First-principles data

| Compound | Case | Method | Remark | Integrated IR absorption intensity per cell, summed over both in-plane polarisations [km/mol] |
|---|---|---|---|---|
| otherwise H-covered Si(001)-2×1 | band of the Ge-B stretch of BH2 bonded to Ge and Si (mixed with the bend of SiH bonded to B and two Si; one mode per cell) at the reacting site after the step BH3(g) → BH2* + H* (at the two atoms of one dimer (bare Si and bare Ge)), 2.4 nm² cell | GGA-PBEsol | not checked against measurements; the product may have lower forms; rough, from few k-points | 71 |
| amorphous SiO2 with 4.1 Si-CH3 per nm² | band of the antisymmetric C-H stretch of CH3 bonded to Si (11 modes per cell), 1.5 nm² surface cell | GGA-PBEsol | not checked against measurements; one small patch, and a learned potential made the glass; rough, from few k-points | 44 |